{"compound": "Ti3IrPdIn3", "space_group": "P-6", "system": "Mn substituting for Ti, sublattice concentration 1/9", "method": "DFT (LDA)", "remark": "doubtful: it includes the strain energy of another functional's geometry", "substitution energy E_sub [eV]": 1.80}
{"compound": "Al2C", "space_group": "P-3m1", "system": "Cd substituting for Al, sublattice concentration 1/18", "method": "r2SCAN+rVV10", "substitution energy E_sub [eV]": 2.18}
{"compound": "delta-strontium metasilicate", "method": "DFT (LDA)", "computed widest DOS gap near the Fermi level EF [eV]": 4.326, "computed gap between the highest occupied and lowest unoccupied levels [eV]": 4.326}
{"compound": "PbZnS2", "space_group": "P3m1", "system": "neutral Pb vacancy (3-fold site), 32-atom cell, μi = μi(pure element)", "method": "r2SCAN+rVV10", "defect formation enthalpy ΔHf [eV]": 3.48}
{"compound": "Cd6SSe4Te", "space_group": "Cm", "system": "neutral S-on-Se antisite defect (site 1 of 4), 36-atom cell, μi = μi(pure element)", "method": "SevenNet-0 (machine-learned potential)", "defect formation enthalpy ΔHf [eV]": -0.01}
{"compound": "CsVSSe2 (010)", "space_group": "P-1", "system": "19.7 Å thick layer", "method": "DFT-r2SCAN", "electron affinity (EA) [eV]": 2.91}
{"compound": "ScAgZn2 (110)", "space_group": "F-43m", "system": "11.3 Å thick layer", "method": "MS-B86bl", "workfunction [eV]": 3.87}
{"compound": "Zr2Pt2GaBi", "space_group": "I-42d", "method": "PET-OMat-S (machine-learned potential)", "bulk modulus [GPa]": 123}
{"compound": "TiVMoCo (110)", "space_group": "F-43m", "system": "6.3 Å thick layer", "method": "DFT-HSE06", "D(E) averaged from about 0.2 eV below to about 0.2 eV above EF [states/eV per atom]": 0.617}
{"compound": "TaIrCu4", "space_group": "F-43m", "system": "neutral Ta vacancy, cell size N_atoms = 24", "method": "optB88-vdW", "D(E) averaged from about 0.4 eV below to about 0.4 eV above EF [states/eV per atom]": 0.551}
{"compound": "Pb4SSeTe2 (010)", "space_group": "C2/m", "system": "4.4 Å thick layer", "method": "DFT-HSE06", "computed Eg^dir [eV]": 2.080}
{"compound": "Ti4SiBi2", "space_group": "I4/mcm", "system": "(101) surface, 11.1 Å film", "method": "HSEsol", "computed band gap [eV]": 0.00}
{"compound": "Hf6ZrCN6", "space_group": "R3m", "system": "neutral N vacancy (site 3 of 6), 56-atom cell, μi = μi(pure element)", "method": "DFT-PBEsol", "defect formation enthalpy ΔHf [eV]": 3.38}
{"compound": "Ag2CuInSe4 (100)", "space_group": "I-42m", "system": "3.6 Å thick layer", "method": "DFT-PBEsol", "electron affinity (EA) [eV]": 5.56}
{"compound": "Li2TlAsS4", "space_group": "I-42m", "method": "HSE12+SOC", "computed Eg^dir [eV]": 2.701, "harmonic mean of the directional hole effective masses [mₑ]": 0.692}
{"compound": "TaTi5C4Si2", "space_group": "P-3m1", "system": "vanadium substituting for Ti (site 1 of 3), sublattice concentration 1/20", "method": "DFT-PBEsol", "D(E) averaged from about 0.4 eV below to about 0.4 eV above EF [states/eV per atom]": 0.327}
{"compound": "Ti2PtSiGe", "space_group": "Pmc21", "method": "PBEsol+DMFT", "largest screened d-shell local moment in the paramagnetic phase [μB]": 0.188, "maximum equal-time d-shell moment [μB]": 1.659, "quasiparticle mass enhancement 1/Z": 1.213}
{"compound": "HgZn5Te6", "space_group": "R3", "system": "Sb substituting for Te (site 2 of 4), 1 in 12", "method": "DFT-PBEsol", "remark": "doubtful", "computed widest DOS gap near the Fermi level EF [eV]": 0.663}
{"compound": "Y2MnAsO8 (100)", "space_group": "I-4m2", "system": "10.6 Å thick layer", "method": "DFT-HSE06", "highest spin moment of any atom [μB]": 1.609}
{"compound": "Nb8Rh", "space_group": "I4/mmm", "system": "neutral C in an interstitial position, 27-atom supercell, Rh-rich conditions", "method": "SevenNet-l3i5 (machine-learned potential)", "defect formation enthalpy ΔHf [eV]": -0.19}
{"compound": "BeHg3Se2Te2", "space_group": "Pmm2", "system": "Sb substituting for Se (next to 4 Hg), sublattice concentration 1/8", "method": "DFT (LDA)", "computed gap between the highest occupied and lowest unoccupied levels [eV]": 0.000}
{"compound": "Ir3RhCo4Al8", "space_group": "P4/mmm", "method": "BEEF-vdW", "magnetization M [μ_B/atom]": 0.06}
{"compound": "Ta5W (110)", "space_group": "P4/mmm", "system": "4.6 Å thick layer", "method": "HISS", "workfunction [eV]": 4.83}
{"compound": "Ge4Si", "space_group": "C2/m", "method": "DFT-r2SCAN", "a [Å]": 13.18, "unit-cell parameter b [Å]": 3.977, "lattice parameter c [Å]": 9.735}
{"compound": "CsHg2GaTe4", "space_group": "I222", "method": "PET-OMat-S (machine-learned potential)", "heat of formation [eV/atom]": -0.44}
{"compound": "HfTa2Pt2S10", "space_group": "P-1", "system": "neutral Pt interstitial, 30-atom cell, from the pure elements", "method": "r2SCAN+D3(BJ)", "defect formation enthalpy ΔHf [eV]": 0.89}
{"compound": "La3In2Ga2", "space_group": "C2/m", "method": "PET-OMat-S (machine-learned potential)", "atomic volume [A^3/atom]": 29.0}
{"compound": "6R-TaSe2", "space_group": "R3m", "system": "Hf substituting for Ta (site 2 of 2), 25% Hf", "method": "DFT (LDA)", "D(E) averaged from about 0.4 eV below to about 0.4 eV above EF [states/eV per atom]": 0.504}
{"compound": "W3MoO12", "space_group": "Pmm2", "system": "Ta substituting for W (site 2 of 2), sublattice concentration 1/6", "method": "DFT-r2SCAN", "a [Å]": 5.345, "unit-cell parameter b [Å]": 10.67, "lattice parameter c [Å]": 3.973, "avg. dopant–NN distance (5 neighbors) [Å]": 1.934, "change in cell volume per atom [%]": 0.940}
{"compound": "Li2SnS3", "space_group": "C2/c", "system": "neutral Sn vacancy (site 2 of 2), 24-atom cell", "method": "BEEF-vdW", "remark": "doubtful: the moment doesn't fit the electron count, so bands are partly filled on this k-mesh", "net spin magnetization integrated over the cell [μB]": 2.375, "highest spin moment of any atom [μB]": 0.346}
{"compound": "Sr3CoC3N3", "space_group": "P63/m", "method": "DFT (LDA)", "remark": "doubtful: it includes the strain energy of another functional's geometry", "heat of formation [eV/atom]": -0.76}
{"compound": "GaAlN2", "system": "slab cut parallel to the (010) plane, thickness ≈ 8 Å, In substituted for the outermost Ga", "method": "DFT-HSE06", "ionisation energy [eV]": 4.23}